Computed values

At the HSE06 level, a regular C-C bond with added 2 H near the interface of SiO2 on the polar faces of 4H-SiC (model 4) (1.1 Å into the 4H-SiC from interface 1, the Si face, (0001), of 4H-SiC against SiO2) (remark: one site in one model; one charge is only metastable; the defect moves or rebonds away from this site; this method missed its lab check) shows a position of the +1/0 charge transition level relative to the valence-band maximum of 4H-SiC of -0.24 eV, a position of the 0/-1 charge transition level relative to the valence-band maximum of 4H-SiC of 4.56 eV and a position of the 0/-2 charge transition level relative to the valence-band maximum of 4H-SiC of 3.59 eV.
At the HISS level, the hydrogen interstitial (H_i) in the vicinity of the Al2O3–4H-SiC(0001) interface (2.0 Å into the amorphous Al2O3 from interface 1, the Si face, (0001), of 4H-SiC against Al2O3, bonded to 1 O at charge +1, bonded to 2 Al at charge -1) (remark: one site in one model; the same calculation in HSE06 missed its lab check) shows a position of the +1/-1 charge transition level relative to the valence-band maximum of 4H-SiC of 2.74 eV.